First-principles data

Calculations on a nearest-neighbor Al<sub>Ga</sub>–Ca<sub>Ga</sub> pair in beta-gallium oxide (charge +1, spin 1, on the Ga site with 6 O at a mean 2.00 Å and the Ga site with 6 O at a mean 2.00 Å, about C1 symmetry, nucleus: O with 2 Ga at 1.87 to 1.88 Å and 1 Al at 1.90 Å, 5.41 Å from the atom with the most spin) with DFT-HSE06 yield a principal ¹⁷O hyperfine value (smallest in size) of -1.22 MHz, a principal ¹⁷O hyperfine value (middle in size) of -1.36 MHz, a principal ¹⁷O hyperfine value (largest in size) of -22.5 MHz and a core-polarization part of the isotropic ¹⁷O hyperfine coupling of 5.84 MHz.
Calculations on a nearest-neighbor Sc<sub>Mg</sub>–V<sub>Mg</sub> pair in magnesium oxide (charge +1, spin 1, about C2v symmetry, nucleus: O with 5 Mg at 2.04 to 2.08 Å, 3.04 Å from the atom with the most spin, mean of 2 alike) with DFT-HSE06 (remark: HSE06, which gave the structure, may spread the hole too far) yield a principal ¹⁷O hyperfine value (smallest in size) of 1.19 MHz, a principal ¹⁷O hyperfine value (middle in size) of 3.01 MHz, a principal ¹⁷O hyperfine value (largest in size) of -23.2 MHz and a core-polarization part of the isotropic ¹⁷O hyperfine coupling of 7.77 MHz.